Simulation summary

When the (11-20) surface of InGaSb2 (P3m1) (4.5 Å film) is calculated with PBE+D3(BJ), the calculated smallest direct gap is 1.354 eV. In experiments on bulk Ga0.5In0.5Sb (alloy, F-43m), the band gap is 0.43 eV.